Simulation summary

Within r²SCAN, AlAs4BGaIn (Pm, no. 6) is found to have a softest optical mode frequency at q = 0 (negative if unstable) of 60.12 cm⁻¹.
Within HSE06, K3AuI2 (I4/mmm) is found to have a calculated min. direct gap of 3.611 eV, a hole conductivity effective mass (directional harmonic mean) of 4.590 m₀, a VRH shear modulus G of 5.77 GPa, a Hill Young's modulus EH of 14.70 GPa, a c11 of 18.19 GPa and a c12 of 10.94 GPa.
Within PET-MAD-S 1.6 (machine-learned potential), ScTlS2 (R-3m) is found to have a VRH shear modulus G of 29.77 GPa, a Hill Young's modulus EH of 73.23 GPa, a c11 of 96.35 GPa, a c12 of 24.39 GPa, a c13 of 25.00 GPa and a c33 of 69.81 GPa.
CuAl2-type AgIn2 (1 GPa) was studied in r²SCAN (remark: without LO-TO splitting), where its ω_max(Γ) equals 169 cm⁻¹.
Within r2SCAN+rVV10, Cu2Mg3Sc3 (P-62m, no. 189) is found to have a D(E) averaged from about 0.2 eV below to about 0.2 eV above EF of 0.884 states/eV per atom.
Ba2MnSe6Ti (P-3m1, no. 164) (biaxial ε∥ = +1.5%, (0001) plane) was studied in SCAN (remark: not the ground state), where its magnetization M equals 0.30 Bohr magnetons per atom.
Within AM05, Ca6SeTe5 (C2/m) (remark: doubtful) is found to have an effective mass of electrons of 0.36 m₀.
Within rev-vdW-DF2, AuZn (P-6m2, no. 187) (remark: doubtful) is found to have an average Fermi velocity of 9.954 10⁵ m/s.
Within LDA, Br5CsMgRb2 (Immm, no. 71) is found to have an effective mass of electrons of 0.35 m₀.
BaS4Sr3 (P4/mmm, no. 123) was studied in WC (remark: doubtful: it includes the strain energy of another functional's geometry), where its formation energy per atom equals -2.32 eV/atom.
Within r²SCAN, Al3BN2As2 (P3m1) is found to have a D_calc of 3.988 g/cm^3, an average nearest-neighbor distance ⟨dNN⟩ of 1.921 angstrom, an a of 3.372 angstrom, a c of 11.40 angstrom and an average first-shell bond length around the As site of 2.237 angstrom.
Within PET-OMat-S (machine-learned potential), FeMn (Cmmm, no. 65) (remark: without LO-TO splitting) is found to have an ω_max(Γ) of 272 cm⁻¹.